Crystal	Symmetry	Functional	Result
CdC2O4·3H2O	P-1	r2SCAN+rVV10	m_e* 8.40 m_0
Ba2 Bi1 In1 Sb1	P21/m	r2SCAN+rVV10	product of resistivity and electron mean free path along the least favourable axis 483 ×10⁻¹⁶ Ω m²
RhPtGa4	P4/mmm	r2SCAN meta-GGA	average QTAIM charge of Rh -1.08 e; average QTAIM charge of Pt -1.35 e; average QTAIM charge of Ga 0.61 e
Pt3 Rh1	Pmmm	r2SCAN meta-GGA	magnetic moment per atom 0.52 μB per atom
Am1 Cu1 O1 Se1	P4/nmm	r2SCAN meta-GGA	average QTAIM charge of Cu 0.36 e; average QTAIM charge of Am 1.92 e; average QTAIM charge of O -1.30 e; average QTAIM charge of Se -0.99 e
Mg1 O6 Ru2	P321	r2SCAN meta-GGA	Pugh's ductility index (B/G) 1.79; longitudinal speed of sound 8.08 km s⁻¹; transverse sound velocity 4.57 km s⁻¹; average sound velocity 5.08 km s⁻¹; θ_Debye 699 K; κ_ph,min 2.0 W m⁻¹ K⁻¹
RbLaPuBr6	P-31c	r2SCAN+rVV10	valence-band separation E_v1 − E_v2 within the VBM spin channel 0.00 eV
Ca2IrPd3Sn4	P-4m2	r2SCAN meta-GGA	real permittivity ε′ at 633 nm -10; ε″(633 nm) 13